Calculated properties

Compound  Space group  Case  Functional  Result
monoclinic gallium(III) oxide  -  lithium–calcium defect pair (Li_Ga–Ca_Ga), charge state -2, total spin 1/2, Ga sites with CN = 4 (avg. Ga–O 1.84 Å) and CN = 6 (avg. 2.00 Å), point group ≈ C1  r2SCAN on HSE06 geometries  spin population summed over all Ca atoms 0.00 electrons; spin population summed over all Ga atoms -0.01 electrons; spin population summed over all Li atoms 0.00 electrons; spin population summed over all O atoms 1.01 electrons
monoclinic HfO2  P21/c  Ca on Hf's site next to W on Hf's site, charge -1, spin 1/2, about C1 symmetry  DD-PBE0 on HSE06 geometries  spin population summed over all Ca atoms 0.00 electrons; spin population summed over all Hf atoms 0.04 electrons; spin population summed over all O atoms 0.22 electrons; spin population summed over all W atoms 0.74 electrons